DFT results

rhombohedral Cu1 Fe1 O3 (No. 148)
functional: r2SCAN+U+rVV10
rigidity modulus: 92 GPa
elastic modulus (E): 242 GPa

SrAsF5 (Pbcm)
functional: r2SCAN meta-GGA
rigidity modulus: 21 GPa
elastic modulus (E): 54 GPa

Heusler Rh2MnSn (No. 225)
functional: r2SCAN meta-GGA
rigidity modulus: 69 GPa
elastic modulus (E): 185 GPa

hexagonal Fe6 Sc1 Sn6 (No. 191)
functional: r2SCAN meta-GGA
rigidity modulus: 65 GPa
elastic modulus (E): 163 GPa

orthorhombic Ge1 Mn5 (No. 65)
functional: r2SCAN meta-GGA
rigidity modulus: 51 GPa
elastic modulus (E): 123 GPa

monoclinic La1 Mg3 Ni1 (No. 11)
functional: r2SCAN meta-GGA
rigidity modulus: 17 GPa
elastic modulus (E): 46 GPa

rhombohedral ordered Mg0.5Hg0.5Te (No. 160)
functional: r2SCAN meta-GGA
rigidity modulus: 14 GPa
elastic modulus (E): 36 GPa

tetragonal Sr4 Zn1 (No. 139)
functional: r2SCAN meta-GGA
rigidity modulus: 10 GPa
elastic modulus (E): 25 GPa

tetragonal Be1 N4 Sn2 Zn1 (No. 82)
functional: r2SCAN meta-GGA
rigidity modulus: 83 GPa
elastic modulus (E): 213 GPa

tetragonal Al4 Co1 Gd2 Sn2 (No. 139)
functional: r2SCAN meta-GGA
rigidity modulus: 57 GPa
elastic modulus (E): 140 GPa

trigonal In1 S3 Si1 (No. 162)
functional: r2SCAN meta-GGA
rigidity modulus: 15 GPa
elastic modulus (E): 37 GPa

tetragonal F6 Mg2 V1 (No. 136)
functional: r2SCAN+U
rigidity modulus: 46 GPa
elastic modulus (E): 120 GPa